* ordered In₀.₈₇₅Ga₀.₁₂₅As (Pmm2, no. 25): GGA-PBEsol ΔE_f -0.20 eV/atom
* Ti₅CN₄ (I4/m, no. 87): MACE-MPA-0 (machine-learned potential) ΔE_f -1.64 eV/atom
* HfZr₂Si₃C₆ (P31m, no. 157): GGA-PBE ΔE_f -0.05 eV/atom
* Co₂PtNi (Cmmm, no. 65): GGA-PBE (remark: doubtful: it includes the strain energy of another functional's geometry) ΔE_f 0.00 eV/atom
* Li12Ga4SO11 (Amm2): GGA-PBEsol ΔE_f -1.74 eV/atom
* Pb2CGe (Pmn21): revTPSS ΔE_f 0.96 eV/atom
* Fe4Se3F5 (Cmcm): GGA-PBEsol (remark: not the ground state) ΔE_f -1.05 eV/atom
* ordered Sn₀.₃₇₅Ge₀.₃₇₅Si₀.₂₅ (P3m1, no. 156): GGA-PBEsol ΔE_f 0.09 eV/atom
* W₂MoO₉ (P4/mmm, no. 123): GGA-PBEsol ΔE_f -2.11 eV/atom
* Be₂YN₂Cl (P6̄m2, no. 187): PET-MAD-S 1.6+D3(BJ) (machine-learned potential) ΔE_f -1.21 eV/atom
* ordered Mg₀.₅Zn₀.₅O (P3m1, no. 156): revPBE (remark: doubtful: it includes the strain energy of another functional's geometry) ΔE_f -1.90 eV/atom
* YInAlN₃ (Imm2, no. 44): GGA-PBEsol (remark: doubtful: it includes the strain energy of another functional's geometry) ΔE_f -1.05 eV/atom
* Bi₂Ni₂Ga₂O₉ (Pbam, no. 55): PBE+U ΔE_f -1.61 eV/atom
* NaBiNb2O6 (Fm-3m): GGA-PBEsol ΔE_f -2.16 eV/atom
* ordered In₀.₅Ga₀.₅As (Pmc2₁, no. 26): PET-OMat-S+D3(BJ) (machine-learned potential) ΔE_f -0.21 eV/atom
* HgAl₂Te₄ (I4̄, no. 82): PET-OMAD-S (machine-learned potential) ΔE_f -0.34 eV/atom